When C on O's site next to Sr on Zr's site in monoclinic ZrO2 (P21/c) (charge +2, at a 3-fold site of O, C1 symmetry, atom: the defect's C, with 2 O and 2 Zr as neighbours) is calculated with DFT (r2SCAN) (remark: the structure may be metastable in r2SCAN), the Einstein wavenumber ν̃_E in the stiffest direction with the remaining atoms held fixed is 1096 cm-1, the single-atom vibrational frequency along the axis of intermediate stiffness with all other atoms frozen is 1000 cm-1 and the Einstein wavenumber along the softest principal axis (all other atoms fixed) is 540 cm-1.
When the metal with the most spin at an O vacancy holding one H (charge 0; with one electron trapped on metals) in InGaZnO<sub>4</sub> with an amorphous structure is calculated with HSE06 on r2SCAN geometries (remark: not checked against measurements; a learned potential made the glass; this method's Ga and In couplings were 30 to 70% too small in two measured radicals; the isotropic part lacks core polarization; such forms are almost never the stable ones; most sites may ionize in a larger cell; some sites aren't minima in HSE06; some sites ionize in HSE06; some sites have a separate and much higher structure than the next lower charge's), the a<sub>iso</sub>(¹¹⁵In), mean of 21 In sites is 4753 MHz, the isotropic hyperfine coupling constant (hfcc) of indium-115, minimum for the 21 sites in which that atom is indium is 1437 MHz, the highest ¹¹⁵In Fermi contact hyperfine coupling over 21 sites where the metal in question is In is 7978 MHz, the variation (1σ) of the isotropic hyperfine coupling constant of the ¹¹⁵In nucleus over 21 sites where that metal is In is 1964 MHz, the isotropic ¹¹⁵In hyperfine coupling (mean over the 3 sites where it's bonded to 3 O and 1 H) is 5103 MHz and the isotropic part of the ¹¹⁵In hyperfine tensor, mean for the 10 sites bonded to 4 O is 5054 MHz.
When Mn at the B position (Mn<sub>B</sub>) in c-BN (spin-polarized, total moment 4 μB at charge state 0 and 5 μB at charge state -1) is calculated with hybrid DFT (HSE06) (remark: such values missed their lab check), the energy released on relaxing charge state 0 from the equilibrium geometry of charge state -1 to its own is 0.55 eV, the electron–phonon coupling strength (Huang–Rhys factor) in charge state 0, from the geometry of charge state -1 is 5.3, the ħω_eff, charge state q = 0, along the 0/-1 configuration coordinate is 91 meV, the energy released on relaxing charge state -1 from the equilibrium geometry of charge state 0 to its own is 0.59 eV, the electron–phonon coupling strength (Huang–Rhys factor) in charge state -1, from the geometry of charge state 0 is 5.5 and the ħω_eff, charge state q = -1, along the 0/-1 configuration coordinate is 95 meV.
We ran optB86b-vdW on r2SCAN geometries on vacancy-assisted Sb migration in Ti<sub>3</sub>SiC<sub>2</sub> (P6<sub>3</sub>/mmc, hexagonal) (replacing silicon, with a silicon-site vacancy as its partner) (remark: not checked against measurements; activation energies built on it missed their lab check) and found that its barrier to migration parallel to the (001) plane is 0.78 eV and its peak energy of the highest impurity–vacancy exchange step, measured from the most strongly bound impurity–vacancy pair is 0.78 eV.
We ran harmonic transition-state theory on RPBE//rev-vdW-DF2 on the reaction Rh(MeCp)(chd)* → Rh(cyclo[CH2CHCHCHCHCH])(MeCp)* + H* on Rh(111) precovered with 10.2 H per nm² (1.57 nm² cell, chd: 1,3-cyclohexadiene) (remark: any barrier to entering the layer is left out; may be too fast, as any rise to the separated fragments isn't counted) and found that its decadic logarithm of the reactive sticking coefficient at 300 °C in the absence of blocking by the layer is -15.3.
We ran r2SCAN+rVV10 on the removal of one surface atom as SrF2(g) on tetragonal SrTiO<sub>3</sub>(001) with SrO termination, initially bare, after exchange of 9.9 O/nm², each for 2 F (1.21 nm² slab cell) (remark: not checked against measurements; a rebuilt layer, which a real surface needn't reach; an upper bound) and found that its E<sub>removal</sub> (easiest site found, any ligands from the surface) is 4.87 eV.
When the band of the O-H stretch of weakly hydrogen-bonded OH bonded to Hf and Si (mixed with the O-H stretch of hydrogen-bonded OH bonded to Si; one mode per cell) at the reacting site after the step O-HfCl3* + glycol → O-HfCl2(OCH2CH2OH)* + HCl (earlier: HfCl4 binds at O-H and loses Cl as HCl) on (101)-oriented alpha-cristobalite SiO<sub>2</sub> with 4.9 Q3 Si-OH surface sites per nm² (1.6 nm² per periodic cell) is calculated with r2SCAN+rVV10 (remark: not checked against measurements; the product may have lower forms), the out-of-plane IR intensity per cell is 25 km/mol.
We ran HISS on F in an interstitial position paired with Al at the Si position (F<sub>i</sub>–Al<sub>Si</sub>) in 4H-SiC (P6<sub>3</sub>mc, hexagonal) (Si(h) site, total magnetization 0 μ_B (q = 0) and 1 μ_B (q = -1), metastable structure at q = 0) (remark: one charge is never the lowest (negative U); one vibration describes it poorly; such values missed their lab check) and found that its electron–phonon coupling strength (Huang–Rhys factor) in charge state 0, from the geometry of charge state -1 is 61, its ħω_eff, charge state q = 0, along the 0/-1 configuration coordinate is 36 meV and its ħω_eff, charge state q = -1, along the 0/-1 configuration coordinate is 44 meV.
When a Zn atom (bonded to 4 O; 3.93 Å from the defect) at an O vacancy holding two H (charge +2; as one H on metal and a hydroxyl; the missing O was bonded to 1 In and 2 Zn; nearest metals Zn at 1.7 Å, In at 2.1 Å, Zn at 2.5 Å, In at 3.4 Å and In at 3.5 Å) in amorphous In-Zn oxide (In:Zn = 2:1) is calculated with HSE06 on r2SCAN geometries (remark: such values missed their lab check; a learned potential made the glass; the sign means little, as η is near 1), the ⁶⁷Zn quadrupolar coupling constant C_Q is -12.7 MHz.
When AlP (F-43m) with O on 1.56% of the P sites (3.8×10²⁰ cm⁻³) (periodic array of neutral dopants, at the undoped r2SCAN lattice, site symmetry 3m, no spin-orbit coupling) is calculated with TASK on r2SCAN geometries (remark: not checked against measurements), the doping-induced energy shift of the lowest sublevel of the split minority-spin conduction band minimum is -0.087 eV, the spectral weight (SW) of the lowest-energy minority-spin level arising from CBM splitting is 28 %, the change in energy with doping of the next-to-lowest level split from the bottom of the conduction band, for minority spin is 0.031 eV and the share of the conduction-band-edge spectral weight in its second-lowest split component (minority spin) is 66 %.
When the reaction Ir(EtCp)(chd)* → Ir(cyclo[CH2CHCHCHCHCH])(EtCp)* + H* on Ir(100) (chd: 1,3-cyclohexadiene) is calculated with harmonic transition-state theory on optB88-vdW//rev-vdW-DF2 (remark: the same calculation in rev-vdW-DF2 missed its lab check on barriers; an adsorbate's ring lies on the surface, and has nearly left its metal), the base-10 logarithm of the per-site reverse rate constant in s⁻¹ at 300 °C and unit coverages is -25.0.
When an O atom (bonded to 2 In and 1 Ga; 1.89 Å from the defect) at interstitial H (charge +1; as a hydroxyl; nearest metals Ga at 2.5 Å, In at 2.5 Å, Ga at 2.7 Å, In at 2.7 Å and Ga at 3.0 Å) in amorphous In-Ga mixed oxide with a molar In-to-Ga ratio of 3:1 is calculated with HSE06 on r2SCAN geometries (remark: such values missed their lab check; a learned potential made the glass; includes a lasting rearrangement of the glass), the ¹⁷O C_Q is 4.61 MHz.
We ran DFT (r2SCAN) on an In atom (bonded to 5 O; 3.37 Å from the defect) at an O vacancy with one H 4.1 Å away (charge -1; as H on metal; the missing O was bonded to 3 In and 1 Ga; the metals nearest to the vacant site are In at 1.6 Å, In at 1.7 Å, In at 2.5 Å, In at 3.3 Å and In at 3.4 Å) in a-InGaZnO (In:Ga:Zn = 4:1:1) (remark: not checked against measurements; a learned potential made the glass; it may ionize in a larger cell; metals trap two of the electrons, and in HSE06 such forms are almost never as stable as charge +1; without the cell's charged background, about 0.2 eV higher per unit of positive charge; with the core hole its sign may differ) and found that its ΔE<sub>B</sub>(In 1s, initial state) with respect to the pristine-film In average is -0.03 eV and its initial-state In 1s core-level binding energy shift relative to the same atom in the defect-free structure is -0.10 eV.
When a bilayer of WSSe (S-W-Se from the bottom) on WSSe (Se-W-S from the bottom) sliding from AbA BcB to AbA CaC stacking (under a vertical pressure of 8 GPa, sites lettered from the bottom, anions in capitals) is calculated with rev-vdW-DF2 (remark: not checked against measurements), the unit-cell parameter frozen at the single-layer value is 3.234 Å, the change in the electrostatic potential discontinuity, top-side minus bottom-side vacuum is 325.5 mV, the 2D ferroelectric polarization (half the magnitude of the out-of-plane dipole change per area on switching) is 1.441 pC/m, the 2D elastic stiffness constant C<sub>11</sub> of the monolayer is 137.3 N/m and the 2D elastic stiffness constant C<sub>12</sub> of the monolayer is 26.4 N/m.
When a C atom (bonded to 3 H and N; one of 8 alike) of intact adsorbed Sn(NMe2)4 on hydroxylated monoclinic HfO<sub>2</sub> (-111) facet with 2.3 terminal OH and 2.3 μ-OH groups per nm² (at a coverage of 0.76/nm²) is calculated with HSE06 ΔSCF on r2SCAN+rVV10 geometries (remark: not checked against measurements; at best metastable, as a reacted form is lower), the XPS chemical shift of C 1s relative to carbon bonded to 3 H and N in gaseous tetrakis(dimethylamino)tin is -0.55 eV.
We ran RPBE//rev-vdW-DF2 on the dissociation of MoF<sub>5</sub>* into MoF<sub>4</sub>* and F* on the Si-terminated Mo<sub>3</sub>Si(110) surface precovered with 17.7 Si atoms/nm² (slab cell with a surface area of 1.35 nm²) (remark: this method puts whole depositions too far uphill; the surface itself rearranges; the search may have missed a lower arrangement of the layer) and found that its reaction energy at infinite separation of the adsorbed species is -0.90 eV.